According to PBEsol, vacancy-compensated Be-doped HfO2 (monoclinic, P21/c) with 3.12% Be on cation sites and 1.56% vacancies on O sites (in-plane cell vectors of the polar phase's (111) plane scaled by 0% biaxial strain, own orientation of lowest energy, one special quasi-random Hf31BeO63 cell) (remark: not checked against measurements; the monoclinic phase is strongly distorted) has an energy relative to the polar Pca21 film of 20.9 meV per formula unit.

According to LDA, tetragonal (P42/nmc) HfO2 with La on 6.25% of the cation sites and compensating vacancies on 1.56% of the O sites (clamped to the polar phase's (111) plane at -2% biaxial strain, in its own lowest orientation, one quasi-random Hf30La2O63 cell) (remark: the same calculation in r2SCAN+rVV10 missed its lab check; the tetragonal cell is distorted, and is tetragonal only on average) has an energy relative to the polar Pca21 film of 0.3 meV per formula unit.

At the PBEsol level, the antipolar Pbca phase of Hf0.5Zr0.5O2 with Sr substituted on 3.12% of the cation sites and 1.56% of the O sites vacant for charge compensation (in-plane cell vectors of the polar phase's (111) plane scaled by +3% biaxial strain, own orientation of lowest energy, one special quasi-random Zr16Hf15SrO63 cell) (remark: not checked against measurements) shows an energy relative to the polar Pca21 film of 1.0 meV per formula unit.

According to r2SCAN, polar orthorhombic (Pca21) Hf0.5Zr0.5O2 with Sc on 12.5% of the cation sites and compensating vacancies on 3.12% of the O sites (in-plane cell vectors of the polar phase's (001) plane scaled by -2% biaxial strain, own orientation of lowest energy, one special quasi-random Hf14Zr14Sc4O62 cell) (remark: not checked against measurements; the polar phase is strongly distorted) has an energy relative to the polar Pca21 film of -23.7 meV per formula unit.